First-principles data

compound & case & theory & remark & initial-state O 1s core-level shift (CLS) from the mean O binding energy in the defect-free film [eV] & initial-state contribution to the O 1s binding energy shift, referenced to the same atom with no defect present [eV] \\
\hline
amorphous multicomponent oxide with In, Ga and Zn cations in a mole ratio of 3:1:1 & O atom (bonded to 2 In and 1 Ga; 2.78 Å from the defect) at interstitial H (charge +1; as a hydroxyl; nearest metals Zn at 2.4 Å, In at 2.6 Å, Ga at 2.7 Å, In at 3.1 Å and In at 3.1 Å) & r²SCAN & not checked against measurements; a learned potential made the glass; without the cell's charged background, about 0.2 eV higher per unit of positive charge; with the core hole its sign may differ & 0.02 & 0.06 \\
amorphous indium zinc oxide with an atomic In:Zn ratio of 1:1 & O atom (bonded to 3 In and 1 Zn; 3.63 Å from the defect) at interstitial H (charge +1; as a hydroxyl; nearest metals Zn at 2.3 Å, Zn at 2.5 Å, In at 2.7 Å, Zn at 2.7 Å and In at 2.9 Å) & r²SCAN & not checked against measurements; a learned potential made the glass; includes a lasting rearrangement of the glass; without the cell's charged background, about 0.2 eV higher per unit of positive charge; with the core hole its sign may differ & 0.17 & -0.07 \\
amorphous multicomponent oxide with In, Ga and Zn cations in a mole ratio of 1:3:2 & O atom (bonded to 2 Ga and 1 Zn; 2.83 Å from the defect) at interstitial H (charge -1; as H on metal; nearest metals In at 1.8 Å, Zn at 2.2 Å, Zn at 2.9 Å, Zn at 2.9 Å and Ga at 3.1 Å) & r²SCAN & not checked against measurements; a learned potential made the glass; usually not the lowest form at this charge; includes a lasting rearrangement of the glass; without the cell's charged background, about 0.2 eV higher per unit of positive charge; with the core hole its sign may differ & -0.18 & 0.06 \\
amorphous InGaZnO4 of low density (5.24 g/cm³) & O atom (bonded to 2 In, 1 Ga and 1 Zn; to 2 In and 1 Zn without the defect; 3.58 Å from the defect) at interstitial H (charge +1; as a hydroxyl; nearest metals Zn at 2.4 Å, Zn at 2.4 Å, In at 2.7 Å, In at 2.7 Å and In at 2.7 Å) & r²SCAN & not checked against measurements; a learned potential made the glass; without the cell's charged background, about 0.2 eV higher per unit of positive charge; with the core hole its sign may differ & 0.30 & 0.71 \\
amorphous In-Ga-Zn oxide (In:Ga:Zn = 3:2:1) & O atom (neighbours Zn at 1.95 Å (which has 5 O), In at 2.02 Å (5 O), In at 2.34 Å (6 O); 1.89 Å from the defect) at an O vacancy (charge +2; the missing O was bonded to 3 In and 1 Ga; nearest metals In at 2.1 Å, In at 2.5 Å, In at 2.5 Å, Ga at 2.8 Å and Ga at 3.7 Å) & r²SCAN & not checked against measurements; a learned potential made the glass; without the cell's charged background, about 0.2 eV higher per unit of positive charge; with the core hole its sign may differ & -0.38 & -0.43 \\
amorphous multicomponent oxide with In, Ga and Zn cations in a mole ratio of 2:1:2 & O atom (bonded to 3 In and 1 Zn; 2.61 Å from the defect) at interstitial H (charge -1; as H on metal; nearest metals Zn at 1.7 Å, Zn at 1.7 Å, In at 2.7 Å, In at 3.2 Å and Zn at 3.4 Å) & r²SCAN & not checked against measurements; a learned potential made the glass; usually not the lowest form at this charge; without the cell's charged background, about 0.2 eV higher per unit of positive charge; with the core hole its sign may differ & -0.39 & -0.34 \\
amorphous multicomponent oxide with In, Ga and Zn cations in a mole ratio of 2:2:1 & O atom (bonded to 2 In and 1 Ga; 2.20 Å from the defect) at interstitial H (charge -1; as H on metal; nearest metals Ga at 1.8 Å, In at 1.9 Å, Ga at 2.8 Å, In at 3.1 Å and In at 3.3 Å) & r²SCAN & not checked against measurements; a learned potential made the glass; usually not the lowest form at this charge; without the cell's charged background, about 0.2 eV higher per unit of positive charge; with the core hole its sign may differ & -0.31 & -0.12 \\
amorphous In-Ga-Zn oxide (In:Ga:Zn = 3:1:2) & O atom (bonded to 2 In and 1 Zn; 3.02 Å from the defect) at an O vacancy holding one H (charge +1; as H on metal; the missing O was bonded to 1 In, 1 Ga and 2 Zn; nearest metals Zn at 2.0 Å, Zn at 2.0 Å, In at 2.5 Å, Ga at 2.9 Å and Ga at 3.2 Å) & r²SCAN & not checked against measurements; a learned potential made the glass; without the cell's charged background, about 0.2 eV higher per unit of positive charge; with the core hole its sign may differ & -0.78 & -0.06 \\